Computed values

Task: estimate the r²SCAN + dilute-defect thermodynamics result for diplatinum silicide (Pt₂Si) (space group I4/mmm, No. 139) (0.2 atomic percent excess silicon) (remark: this method missed its lab check on diffusion in compounds; a lower path may exist).
Answer: effective activation energy for Si-vacancy-mediated diffusion in the basal plane at 300 °C (formation + migration) 6.04 eV, Arrhenius activation energy of D⊥c for the Pt antisite-vacancy pair at 300 °C, including defect formation and migration 11.19 eV and Arrhenius activation energy of D⊥c for the Si antisite-vacancy pair at 300 °C, including defect formation and migration 0.74 eV

Q: What does HSE06 (relaxed in HSE06) give for H_i in amorphous In₂O₃ (mean over sites, EF = E_CBM, vs. ½H₂) (remark: a learned potential made the glass; not checked against measurements)?
A: The formation energy of the defect in the +1 charge state is -1.34 eV and the defect formation energy for q = -1, with only the hydride counted at q = -1 is 1.49 eV.

Q: What does ωB97M-V/SMD//B3LYP-D4 with no outer waters and a literature proton hydration energy give for the aqueous equilibrium [Te(OH)3(H2O)2]⁺ ⇌ [TeO(OH)2(H2O)] + H2O + H⁺ (remark: this method missed its lab check; the method's mean absolute error on like measurements is 4.1 log units)?
A: The negative base-10 logarithm of the acid dissociation constant at 25 °C is -0.2 and the standard reaction Gibbs energy at 25 °C is -1.1 kJ/mol.

Task: estimate the DFT-HSE06 result for near-interface V_O, monoclinic ZrO₂(001) on amorphous SiO₂ (mixed Si/Zr coordination (1 Si, 1 Zr), 0.6 Å inside a-SiO₂ from interface 1) (remark: one site in one model).
Answer: net spin magnetic moment in charge state 0 0.00 μ_B and smallest Si-Zr spacing across the vacancy for defect charge 0 2.80 angstrom

Q: What does transition-state theory on optB88-vdW//r²SCAN+rVV10 give for the reaction O-H* + MoF6 → O-MoF5* + HF (with that O pulled off the surface in the product's settled form) on a-TiO₂ with a surface OH coverage of 4.1 per nm² (supercell area 1.46 nm², p_gas = 10 Pa) (remark: r2SCAN+rVV10 missed its lab check on sticking probabilities; a higher saddle may lie on the way; an unconfirmed saddle; one patch of a glass that a learned potential made; with estimated vibrations)?
A: The log10 of the site-normalized net reaction rate in s⁻¹ at 150 °C, with competing channels neglected is 1.5, the log10 of the site-normalized net reaction rate in s⁻¹ at 250 °C, with competing channels neglected is 1.2, the log10 of the site-normalized net reaction rate in s⁻¹ at 350 °C, with competing channels neglected is 1.1 and the log10 of the site-normalized net reaction rate in s⁻¹ at 450 °C, with competing channels neglected is 0.9.

Q: What does r²SCAN-D4/SMD//B3LYP-D4 with no outer waters give for the aqueous conversion of [Zn(C2H3N4)(H2O)5]⁺ (octahedral, singlet, ligand bound by 1 ring N) to [Zn(C2H4N4)(OH)(H2O)3]⁺ (trigonal bipyramidal, singlet, ligand bound by 1 ring N, protonated at ring N) (balanced by liquid water; ligand, in any protonation state: 3-amino-1,2,4-triazole) (remark: not checked against measurements)?
A: The Gibbs energy change under standard-state conditions at 25 °C is -9.3 kJ/mol.

Task: estimate the DFT-HSE06 result for a V_O+2H complex in a-InZnO (In:Zn = 1:5) (sample of 6 electron-trapping sites, Fermi energy at the conduction band edge) (remark: a learned potential made the glass; not checked against measurements).
Answer: fraction of sites with thermodynamically stable charge state +2 100 %

Q: What does DFT-r2SCAN give for Ga,Ta-codoped polar orthorhombic ZrO₂ (Pca2₁) with 6.25% Ga and 6.25% Ta on the cation sites (unstressed, disorder represented by a single Zr₂₈Ga₂Ta₂O₆₄ quasirandom cell)?
A: The mean static dielectric constant at fixed strain is 27.3, the static dielectric constant along the long a axis at fixed strain is 21.3, the constant-strain static dielectric constant, b-axis component is 30.0 and the polar-axis (c) static dielectric constant, strain-clamped is 30.7.